DFT results

## KInCr2O8 (space group R-3)
r2SCAN results
average QTAIM atomic volume of K: 19.6 Å3
average QTAIM atomic volume of In: 11.4 Å3
average QTAIM atomic volume of Cr: 7.2 Å3
average QTAIM atomic volume of O: 15.8 Å3

## ErZnGa (space group P6_3mc)
r2SCAN results
average QTAIM atomic volume of Er: 16.6 Å3
average QTAIM atomic volume of Zn: 18.9 Å3
average QTAIM atomic volume of Ga: 22.4 Å3

## MnAuAl (space group P63/mmc)
r2SCAN results
average QTAIM atomic volume of Mn: 12.4 Å3
average QTAIM atomic volume of Au: 27.6 Å3
average QTAIM atomic volume of Al: 7.5 Å3

## RaLa2ZnO5 (space group I4/mcm)
r2SCAN results
average QTAIM atomic volume of Ra: 25.6 Å3
average QTAIM atomic volume of La: 17.7 Å3
average QTAIM atomic volume of Zn: 10.8 Å3
average QTAIM atomic volume of O: 13.9 Å3

## Pd3Zn7 (space group C2/m)
r2SCAN results
average QTAIM atomic volume of Pd: 17.4 Å3
average QTAIM atomic volume of Zn: 12.5 Å3

## MgPt2B (space group P6222)
r2SCAN results
average QTAIM atomic volume of Mg: 6.0 Å3
average QTAIM atomic volume of Pt: 23.3 Å3
average QTAIM atomic volume of B: 7.0 Å3

## KPbCrCl6 (space group P312)
r²SCAN+U+rVV10 results
average QTAIM atomic volume of K: 21.8 Å3
average QTAIM atomic volume of Pb: 24.7 Å3
average QTAIM atomic volume of Cr: 9.2 Å3
average QTAIM atomic volume of Cl: 32.7 Å3

## Nb5Ge (space group Cmmm)
r2SCAN results
average QTAIM atomic volume of Nb: 17.1 Å3
average QTAIM atomic volume of Ge: 19.6 Å3

## Sc2ZrAl (space group I-4m2)
r2SCAN results
average QTAIM atomic volume of Sc: 15.0 Å3
average QTAIM atomic volume of Zr: 25.9 Å3
average QTAIM atomic volume of Al: 30.2 Å3

## FeUCl6 (space group C2/m)
r²SCAN+U+rVV10 results
average QTAIM atomic volume of Fe: 10.8 Å3
average QTAIM atomic volume of U: 18.8 Å3
average QTAIM atomic volume of Cl: 29.6 Å3

## TiNi6In (space group P4/mmm)
r2SCAN results
average QTAIM atomic volume of Ti: 8.8 Å3
average QTAIM atomic volume of Ni: 12.2 Å3
average QTAIM atomic volume of In: 14.0 Å3

## Ba2Y2O5 (space group C2/m)
r2SCAN results
average QTAIM atomic volume of Ba: 23.6 Å3
average QTAIM atomic volume of Y: 13.2 Å3
average QTAIM atomic volume of O: 16.6 Å3